## LaYSi (space group P4/nmm)
r²SCAN results
site moments (La): 0.32 μB
site moments (Y): 0.38 μB